formula; space group; system; functional; remark; result
orthorhombic Co1 Ru1 Si2 Ti2; Pmn2₁; -; r2SCAN; -; density of states N(E) averaged over approximately EF ± 0.4 eV 0.628 states/eV per atom
triclinic Al11 Ru1 Y1; P1̄; -; HSEsol+SOC; -; density of states N(E) averaged over approximately EF ± 0.4 eV 0.345 states/eV per atom
rhombohedral C4 Hf2 Nb1 Ta1; R3̄m; -; PBEsol; -; density of states N(E) averaged over approximately EF ± 0.4 eV 0.289 states/eV per atom
tetragonal Co1 Ni3 Rh12; P4/mmm; -; LDA (VWN); -; "density of states N(E) averaged over approximately EF ± 0.4 eV 1.550 states/eV per atom; near-EF spin polarization -0.94 %; largest on-site spin moment 1.777 Bohr magnetons"
B11 TiAu; -; Zr dopant on an Au site, dopant: Zr, 25%; r2SCAN+rVV10; -; density of states N(E) averaged over approximately EF ± 0.4 eV 1.050 states/eV per atom
orthorhombic C1 Ge1 Si2; Pmm2; B dopant on a Si site (site 6 of 6), 1 out of 24; GFN1-xTB (tight binding); -; density of states N(E) averaged over approximately EF ± 0.4 eV 0.123 states/eV per atom
trigonal Ba3 O9 Pb2 Sc1; P3̄m1; neutral Pb vacancy, 30-atom host supercell; HSE06; doubtful: the cell, or its vacuum, may be too small for this result; density of states N(E) averaged over approximately EF ± 0.4 eV 0.196 states/eV per atom
trigonal BaSi₂; P3̄m1; neutral Ni interstitial, 54-atom host supercell; r2SCAN+rVV10; -; density of states N(E) averaged over approximately EF ± 0.4 eV 0.290 states/eV per atom
hexagonal B1 Cu1 Pd3 Sr1; P6/mmm; -; HSE12s; -; density of states N(E) averaged over approximately EF ± 0.4 eV 0.248 states/eV per atom
triclinic As1 Ba3 Ir3 Ni1 Ru2 Sb5; P1; -; r2SCAN; -; "density of states N(E) averaged over approximately EF ± 0.4 eV 0.561 states/eV per atom; formation energy referenced to the F222 phases of Ba₃NiRu₂Ir₃As₆ and Ba₃NiRu₂Ir₃Sb₆ 4.272 meV atom⁻¹"
Fe7PdB4; Immm; close pair; r2SCAN; -; "density of states N(E) averaged over approximately EF ± 0.4 eV 0.460 states/eV per atom; near-EF spin polarization -44.49 %; total spin magnetic moment of the cell 33.33 Bohr magnetons; largest on-site spin moment 2.707 Bohr magnetons; pair binding energy (negative = bound) 0.106 eV"
orthorhombic As1 Co1 Mg1; Pnma; -; LDA; -; density of states N(E) averaged over approximately EF ± 0.4 eV 0.612 states/eV per atom
Ti₂ZnN MAX phase; -; H dopant on a N site, 1 out of 8; HSE06; -; density of states N(E) averaged over approximately EF ± 0.4 eV 0.396 states/eV per atom
tetragonal C4 Nb4 Ti1; I4/m; -; PBEsol; -; density of states N(E) averaged over approximately EF ± 0.4 eV 0.434 states/eV per atom
hexagonal Fe3 Ga1 Si2; P6/mmm; -; r2SCAN; -; "density of states N(E) averaged over approximately EF ± 0.4 eV 0.435 states/eV per atom; near-EF spin polarization -21.76 %; largest on-site spin moment 1.887 Bohr magnetons; orbital part of the moment on the most strongly magnetic element 0.049 Bohr magnetons"
rhombohedral In1 N1 Ti2; R3̄m; Al dopant on an In site, 1 out of 7; LDA; -; density of states N(E) averaged over approximately EF ± 0.4 eV 0.557 states/eV per atom
hexagonal C3 Hf1 Nb4; P6₃/mmc; -; AM05; -; density of states N(E) averaged over approximately EF ± 0.4 eV 0.585 states/eV per atom
tetragonal Al3 Ca2 Ga5; P4̄m2; -; PBEsol; -; density of states N(E) averaged over approximately EF ± 0.4 eV 0.269 states/eV per atom
monoclinic Au1 Cu3 In5 Sn3; Cm; -; PBEsol; -; "density of states N(E) averaged over approximately EF ± 0.4 eV 0.339 states/eV per atom; formation energy referenced to the I4̄2m phases of Au₄In₅Sn₃ and Cu₄In₅Sn₃ 4.632 meV atom⁻¹"
monoclinic Ni1 Pd3 Pt4; C2/m; -; PBEsol; -; "density of states N(E) averaged over approximately EF ± 0.4 eV 1.533 states/eV per atom; near-EF spin polarization -15.93 %; largest on-site spin moment 0.739 Bohr magnetons"
tetragonal Mn2 Pd7 Sn3; I4/mmm; neutral Mn-on-Sn antisite defect (8-fold site), 24-atom host supercell; r2SCAN+rVV10; -; "density of states N(E) averaged over approximately EF ± 0.4 eV 0.413 states/eV per atom; near-EF spin polarization -9.00 %; total spin magnetic moment of the cell 22.28 Bohr magnetons; largest on-site spin moment 4.317 Bohr magnetons"
Sc3S4; P-1; -; BEEF-vdW; -; density of states N(E) averaged over approximately EF ± 0.4 eV 0.332 states/eV per atom
orthorhombic Ag1 Hf1 Hg1 Ti1; Cmm2; -; TM; -; density of states N(E) averaged over approximately EF ± 0.4 eV 0.542 states/eV per atom
tetragonal Al4 Ga1 Ir5; P4/mmm; neutral Ir-on-Al antisite defect (site 2 of 2), 40-atom host supercell; r2SCAN; -; density of states N(E) averaged over approximately EF ± 0.4 eV 0.385 states/eV per atom
trigonal C4 Hf3 N2 Zr3; P3̄m1; S dopant on a N site, 1 out of 6; r2SCAN; -; density of states N(E) averaged over approximately EF ± 0.4 eV 0.181 states/eV per atom
hexagonal Ga1 Sn2 Y6; P6̄2m; -; r2SCAN; -; density of states N(E) averaged over approximately EF ± 0.4 eV 1.210 states/eV per atom
cubic Au; Fm3̄m; substitutional Sc dopant, 1 out of 27; r2SCAN+SOC; -; density of states N(E) averaged over approximately EF ± 0.4 eV 0.334 states/eV per atom
SrTiPt2Al; I-4m2; Sn substituting for Al, 1 in 5; HSE06; -; density of states N(E) averaged over approximately EF ± 0.4 eV 0.658 states/eV per atom
tetragonal Nb1 Sb1 Si1; P4/nmm; Bi dopant on a Sb site, 1 out of 8; r2SCAN+rVV10; -; density of states N(E) averaged over approximately EF ± 0.4 eV 0.210 states/eV per atom
tetragonal H4 Hf1 V2; I4₁/a; -; r2SCAN+SOC; -; density of states N(E) averaged over approximately EF ± 0.4 eV 0.446 states/eV per atom
tetragonal Ba2 Ni1 O4; I4/mmm; K dopant on a Ba site, dopant: K, 25%; HSE06; doubtful: the cell isn't fully relaxed; "density of states N(E) averaged over approximately EF ± 0.4 eV 0.064 states/eV per atom; near-EF spin polarization 66.68 %; total spin magnetic moment of the cell 3 Bohr magnetons; largest on-site spin moment 1.071 Bohr magnetons"
tetragonal Cu1 Sc4 Zr1; P4/mmm; Zn dopant on a Cu site, 1 out of 4; r2SCAN+rVV10+SOC; -; density of states N(E) averaged over approximately EF ± 0.4 eV 1.214 states/eV per atom